Simulation summary

r2SCAN+rVV10 with HSE06 band edges run on rock-salt KF(100)/cubic CeO2(110) heterojunction finished: barrier height for holes going from KF to CeO2 = -2.84 eV, barrier height for electrons going from CeO2 to KF = 2.08 eV
r2SCAN+rVV10 with HSE06 band edges run on cubic CaS(100)/rhombohedral RbTmS2(10-11) heterojunction, lattice match 3 (remark: 4f levels left out) finished: barrier height for holes going from CaS to RbTmS2 = 0.813 eV, barrier height for electrons going from RbTmS2 to CaS = 1.03 eV
r2SCAN+rVV10 with HSE06 band edges run on rock-salt TbN(100)/chalcopyrite AgAlTe2(110) heterojunction (remark: 4f levels left out) finished: barrier height for holes going from TbN to AgAlTe2 = -0.0813 eV, barrier height for electrons going from AgAlTe2 to TbN = -1.31 eV
r2SCAN+rVV10 with HSE06 band edges run on fluorite CaF2(111)/xenotime TbPO4(100) heterojunction (remark: 4f levels left out) finished: barrier height for holes going from CaF2 to TbPO4 = -1.21 eV, barrier height for electrons going from TbPO4 to CaF2 = 0.371 eV
r2SCAN+rVV10 with HSE06 band edges run on Fm-3m RbF(100) on I4/mmm Sr2TiO4(001) finished: barrier height for holes going from RbF to Sr2TiO4 = -3.63 eV, barrier height for electrons going from Sr2TiO4 to RbF = 0.580 eV
r2SCAN+rVV10 with HSE06 band edges run on fluorite CaF2(111)/rhombohedral RbDyO2(10-14) heterojunction (remark: 4f levels left out) finished: barrier height for holes going from CaF2 to RbDyO2 = -3.58 eV, barrier height for electrons going from RbDyO2 to CaF2 = 0.872 eV
r2SCAN+rVV10 with HSE06 band edges run on cubic KMgF3(100)/tetragonal HfO2(001) heterojunction finished: barrier height for holes going from KMgF3 to HfO2 = -1.86 eV, barrier height for electrons going from HfO2 to KMgF3 = 1.64 eV
r2SCAN+rVV10 with HSE06 band edges run on cubic ZnS(110)/orthorhombic La2TiO5(001) heterojunction finished: barrier height for holes going from ZnS to La2TiO5 = 1.26 eV, barrier height for electrons going from La2TiO5 to ZnS = -0.433 eV
r2SCAN+rVV10 with HSE06 band edges run on cubic SrO(100)/rhombohedral B(10-11) heterojunction finished: barrier height for holes going from SrO to B = -4.11 eV, barrier height for electrons going from B to SrO = -1.39 eV
r2SCAN+rVV10 with HSE06 band edges run on cubic Ar(111)/hexagonal BN(0001) heterojunction finished: barrier height for holes going from Ar to BN = -4.34 eV, barrier height for electrons going from BN to Ar = 0.557 eV
r2SCAN+rVV10 with HSE06 band edges run on cubic NaF(100)/post-perovskite CaPtO3(011) heterojunction finished: barrier height for holes going from NaF to CaPtO3 = -3.43 eV, barrier height for electrons going from CaPtO3 to NaF = 2.29 eV
r2SCAN+rVV10 with HSE06 band edges run on hexagonal ZnO(11-20)/cubic BeSe(110) heterojunction finished: barrier height for holes going from ZnO to BeSe = -1.67 eV, barrier height for electrons going from BeSe to ZnO = -2.49 eV
r2SCAN+rVV10 with HSE06 band edges run on rock-salt LiI(100)/orthorhombic SrCaSn(001) heterojunction finished: barrier height for holes going from LiI to SrCaSn = -3.74 eV, barrier height for electrons going from SrCaSn to LiI = 0.600 eV
r2SCAN+rVV10 with HSE06 band edges run on cubic KBr(100)/monoclinic ZrO2(11-1) heterojunction finished: barrier height for holes going from KBr to ZrO2 = 0.562 eV, barrier height for electrons going from ZrO2 to KBr = 0.877 eV
r2SCAN+rVV10 with HSE06 band edges run on Pmc21 AlGaN2(010) [wurtzite (10-10)] on P-3m1 CaMg2N2(0001) finished: barrier height for holes going from AlGaN2 to CaMg2N2 = -1.26 eV, barrier height for electrons going from CaMg2N2 to AlGaN2 = -0.181 eV
r2SCAN+rVV10 with HSE06 band edges run on hexagonal BeO(10-10)/rhombohedral KHoS2(10-14) heterojunction (remark: 4f levels left out) finished: barrier height for holes going from BeO to KHoS2 = -2.31 eV, barrier height for electrons going from KHoS2 to BeO = 4.11 eV
r2SCAN+rVV10 with HSE06 band edges run on monoclinic MgWO4(110)/chalcopyrite CuBS2(101) heterojunction finished: barrier height for holes going from MgWO4 to CuBS2 = -3.35 eV, barrier height for electrons going from CuBS2 to MgWO4 = -1.27 eV
r2SCAN+rVV10 with HSE06 band edges run on cubic PtP2(110)/orthorhombic MoO3(100) heterojunction finished: barrier height for holes going from PtP2 to MoO3 = 2.37 eV, barrier height for electrons going from MoO3 to PtP2 = 0.923 eV
r2SCAN+rVV10 with HSE06 band edges run on orthorhombic SrGd2O4(001)/cubic GaAs(110) heterojunction (remark: 4f levels left out) finished: barrier height for holes going from SrGd2O4 to GaAs = -2.88 eV, barrier height for electrons going from GaAs to SrGd2O4 = 0.900 eV
r2SCAN+rVV10 with HSE06 band edges run on Fm-3m CaO(100) on R3c LiNbO3(11-20) finished: barrier height for holes going from CaO to LiNbO3 = 1.63 eV, barrier height for electrons going from LiNbO3 to CaO = 1.90 eV
r2SCAN+rVV10 with HSE06 band edges run on cubic AlP(110)/cubic Si(110) heterojunction finished: barrier height for holes going from AlP to Si = -1.14 eV, barrier height for electrons going from Si to AlP = 0.00983 eV [observed: the interface of AlP with Si: valence band offset = 1.35 eV (Si's edge is the higher)]
r2SCAN+rVV10 with HSE06 band edges run on cubic RbCaF3(100)/hexagonal LaBr3(11-20) heterojunction finished: barrier height for holes going from RbCaF3 to LaBr3 = -0.485 eV, barrier height for electrons going from LaBr3 to RbCaF3 = 3.83 eV
r2SCAN+rVV10 with HSE06 band edges run on rock-salt NiO(100)/rock-salt MgO(100) heterojunction finished: barrier height for holes going from NiO to MgO = 1.22 eV, barrier height for electrons going from MgO to NiO = -0.840 eV
r2SCAN+rVV10 with HSE06 band edges run on cubic CdF2(111)/tetragonal CuGaSe2(110) heterojunction, lattice match 2 finished: barrier height for holes going from CdF2 to CuGaSe2 = -4.44 eV, barrier height for electrons going from CuGaSe2 to CdF2 = -0.583 eV
r2SCAN+rVV10 with HSE06 band edges run on ferroelectric orthorhombic ZrO2(100)/orthorhombic GeAsSe(001) heterojunction finished: barrier height for holes going from ZrO2 to GeAsSe = -1.67 eV, barrier height for electrons going from GeAsSe to ZrO2 = 1.55 eV
r2SCAN+rVV10 with HSE06 band edges run on zircon-type NbBO4(100)/monoclinic AlNbO4(001) heterojunction finished: barrier height for holes going from NbBO4 to AlNbO4 = 0.400 eV, barrier height for electrons going from AlNbO4 to NbBO4 = -0.413 eV
r2SCAN+rVV10 with HSE06 band edges run on cubic SrTiO3(110)/monoclinic Pb2O3(100) heterojunction finished: barrier height for holes going from SrTiO3 to Pb2O3 = -1.11 eV, barrier height for electrons going from Pb2O3 to SrTiO3 = 0.238 eV
r2SCAN+rVV10 with HSE06 band edges run on fluorite CaF2(110)/orthorhombic KO(110) heterojunction finished: barrier height for holes going from CaF2 to KO = -4.72 eV, barrier height for electrons going from KO to CaF2 = 0.538 eV
r2SCAN+rVV10 with HSE06 band edges run on cubic CaO(100)/tetragonal Ba2SnO4(001) heterojunction finished: barrier height for holes going from CaO to Ba2SnO4 = 0.550 eV, barrier height for electrons going from Ba2SnO4 to CaO = 1.44 eV
r2SCAN+rVV10 with HSE06 band edges run on rock-salt KF(100)/antiperovskite Sr3BiN(100) heterojunction finished: barrier height for holes going from KF to Sr3BiN = -6.88 eV, barrier height for electrons going from Sr3BiN to KF = 0.794 eV
r2SCAN+rVV10 with HSE06 band edges run on cubic SrO(100)/monoclinic Y2MoO6(010) heterojunction finished: barrier height for holes going from SrO to Y2MoO6 = 0.0174 eV, barrier height for electrons going from Y2MoO6 to SrO = 1.46 eV
r2SCAN+rVV10 with HSE06 band edges run on cubic NaF(100)/orthorhombic YCuS2(100) heterojunction finished: barrier height for holes going from NaF to YCuS2 = -4.39 eV, barrier height for electrons going from YCuS2 to NaF = 1.80 eV